DFT results

r²SCAN ΔSCF on r²SCAN+rVV10 geometries run on bare cubic TaN(100), distorted, surface Ta atom (bonded to 5 N, and to Cl and W of the adsorbate; 0.4 Å below the adsorbate-free surface's top heavy atom; one of 2 alike) beside intact adsorbed WCl5, coverage 0.65 per nm² (remark: its lab check passed, but had no case like this; the thin slab distorts; the surface is metastable, as it has a lower form; the slab is probably too thin, so it may be 0.4 eV off; its calibration, in a metal, may not carry over) finished: Ta 4f7/2 BE (vs. EF, one-point calibration to experiment) = 24.06 eV
PBEsol ΔSCF on r²SCAN+rVV10 geometries run on bare Ta(110) surface, surface Ta atom (bonded to H and 10 Ta, and to Ru of the adsorbate; 0.1 Å above the adsorbate-free surface's top heavy atom) beside reacted Ru(EtCp)2 (split into C14H17Ru (on Ta) and H (on Ta)), adsorbed at a surface density of 0.81 × 10¹⁴ per cm² (remark: its lab check passed, but had no case like this; other products may be lower) finished: Ta 4f7/2 BE (vs. EF, one-point calibration to experiment) = 22.10 eV, Ta 4f7/2 chemical shift referenced to the substrate's own Ta 4f7/2 line = 0.54 eV